crystal  space group  case  theory  remark  result
extra Rh atom in amorphous SiO2 with one OH group per six Si  -  q = +3, average of the lowest-energy sites of the cells  r2SCAN  the glass is a bond-switching model  atoms-in-molecules (AIM) charge on Rh 1.48 e; N↑ − N↓ 1.3 μ_B
amorphous Al3O3N with one added Rh atom  -  q = -1, average of the lowest-energy sites of the cells  r2SCAN  a learned potential made the glass  atoms-in-molecules (AIM) charge on Rh -0.90 e; N↑ − N↓ 0.0 μ_B
bare (111)-oriented rhodium surface  -  surface Rh atom (bonded to H and 9 Rh, and to C and Pt of the adsorbate; 0.1 Å above the adsorbate-free surface's top heavy atom) beside intact adsorbed Pt(MeCp)Me3, areal coverage of 1.01 per square nanometer  r2SCAN on r2SCAN+rVV10 geometries  partly dissociated, with a bond stretched by over 18%  ground-state partial charge on Rh from Bader analysis 0.07 e; Bader charge of Rh with the core hole (hole charge included) -0.05 e
NbN  P-6m2  Rh on Nb's site  r2SCAN  -  partial charge on rhodium from Bader analysis 0.09 e; atomic magnetic moment of rhodium 0 μ_B; trace of the relaxation volume tensor 0.0 Å^3; d_min(Rh-N) 2.16 angstrom; d_min(Rh-Nb) 2.59 angstrom
AlTiN2  I41/amd  Rh in an interstitial position (Rh_{i}), alloy with ordered site occupancies  r2SCAN  -  partial charge on rhodium from Bader analysis -0.77 e; atomic magnetic moment of rhodium 0 μ_B; trace of the relaxation volume tensor 26.1 Å^3; d_min(Rh-N) 1.95 angstrom; d_min(Rh-Al) 2.15 angstrom; d_min(Rh-Ti) 2.36 angstrom
RuAl  Pm-3m  Rh migration by the vacancy mechanism, on Al's site, paired with a vacancy of Al  r2SCAN  -  Bader charge on Rh at the saddle point -1.56 e; transition-state rhodium magnetic moment 0 μ_B; V_rel (saddle point) 3.4 Å^3; d_min(Rh-Ru) at the TS 2.54 angstrom; d_min(Rh-Al) at the TS 2.55 angstrom
amorphous ZrO2 with one added Rh atom  -  net charge +1, mean of the cells  r2SCAN  a learned potential made the glass  Bader charge of rhodium (Rh) at the beginning of the diffusion hop 0.57 e; total magnetic moment in the initial state of migration 0.0 μ_B; NN distance of Rh (initial state, IS, of the migration path) 2.03 angstrom; elastic strain energy of the glass network at the start of migration 1.15 eV
ZrB2  P6/mmm  Rh diffusion via vacancies, substitutional on the Zr site, paired with V_Zr  r2SCAN  -  rhodium Bader net charge in the minimum-energy state 0.07 e; magnetic moment of Rh in the lowest-energy state 0 μ_B; ground-state relaxation volume -7.7 Å^3; shortest Rh-B distance in the lowest-energy state 2.38 angstrom; shortest Rh-Zr distance in the lowest-energy state 3.00 angstrom
amorphous La2O3 with one added Rh atom  -  q = 0, average of the lowest-energy sites of the cells  r2SCAN  a learned potential made the glass; an electronic state is unsure  atoms-in-molecules (AIM) charge on Rh 0.02 e; N↑ − N↓ 1 μ_B
TiSi  Pnma  Rh at the Si position (RhSi)  r2SCAN  -  partial charge on rhodium from Bader analysis -1.80 e; atomic magnetic moment of rhodium 0 μ_B; trace of the relaxation volume tensor 5.3 Å^3; d_min(Rh-Si) 2.38 angstrom; d_min(Rh-Ti) 2.55 angstrom